Simulation summary

crystal & system & theory & remark & result \\
\hline
gaseous carbonyl sulfide (COS) & C atom (bonded to O and S), gas phase, single molecule & PBEsol ΔSCF on r²SCAN+rVV10 geometries & - & vacuum-referenced C 1s core-level binding energy calibrated against one experimental peak 295.23 eV; C 1s chemical shift referenced to the carbon atom bonded to 4 H in the free CH4 molecule 4.39 eV \\
hydroxylated α-cristobalite SiO2(101) (single silanols, 4.9 OH/nm²) & C atom (in a molecule with no bond to the surface; bonded to 2 H, O and C; one of 4 alike) of intact adsorbed Si(OEt)4, adsorption density 0.61 nm⁻² & PBEsol ΔSCF on r²SCAN+rVV10 geometries & its lab check passed, but had no case like this & BE(C 1s) relative to E_vac of the surface prior to adsorption (single-line experimental calibration) 292.40 eV \\
Si(100)-(2×1), with one OH and one H on each dimer, and every OH on the same side of the row & C atom (in CH2O2; bonded to H and 2 O, and to Si of the surface) of reacted HCOOH (inserted into a surface Si-Si bond), coverage 0.85 per nm² & r²SCAN ΔSCF on r²SCAN+rVV10 geometries & other products may be lower & BE(C 1s) relative to E_vac of the surface prior to adsorption (single-line experimental calibration) 291.62 eV \\
pristine iridium (111) substrate & C atom (bonded to 2 H, C and Al) of intact adsorbed AlEt3, adsorption density 0.98 nm⁻² & r²SCAN ΔSCF on r²SCAN+rVV10 geometries & its lab check passed, but had no case like this; partly dissociated, with a bond stretched by over 18% & C 1s XPS peak position on a Fermi-referenced binding-energy scale calibrated with one measured line 283.30 eV \\
β-Si3N4(0001) slab terminated by 6.0 NH2 and 6.0 NH per square nanometer of surface & C atom (in C5H15N2Si; bonded to 3 H and N; one of 4 alike) of the adsorbed product of the step N-H* + SiMe2(NMe2)2 → N-SiMe(NMe2)2* + CH4, adsorption density 0.67 nm⁻² & PBEsol ΔSCF on r²SCAN+rVV10 geometries & its lab check passed, but had no case like this; the product may have lower forms & BE(C 1s) relative to E_vac of the surface prior to adsorption (single-line experimental calibration) 289.78 eV \\
gaseous butanol (BuOH) & C atom (bonded to 3 H and C), gas phase, single molecule & PBEsol ΔSCF on r²SCAN+rVV10 geometries & - & vacuum-referenced C 1s core-level binding energy calibrated against one experimental peak 290.46 eV; C 1s chemical shift referenced to the carbon atom bonded to 4 H in the free CH4 molecule -0.38 eV \\
Mo(110), with half a layer of O in threefold hollows (2×1) & C atom (bonded to O and Mo; one of 5 alike) of intact adsorbed Mo(CO)6, coverage 0.89 per nm² & RPBE ΔSCF on r²SCAN+rVV10 geometries & its lab check passed, but had no case like this; at best metastable, as a reacted form is lower & C 1s XPS peak position on a Fermi-referenced binding-energy scale calibrated with one measured line 285.98 eV \\
gaseous carbon tetrafluoride (CF4) & C atom (bonded to 4 F), gas phase, single molecule & RPBE ΔSCF on r²SCAN+rVV10 geometries & - & vacuum-referenced C 1s core-level binding energy calibrated against one experimental peak 301.22 eV; C 1s chemical shift referenced to the carbon atom bonded to 4 H in the free CH4 molecule 10.38 eV \\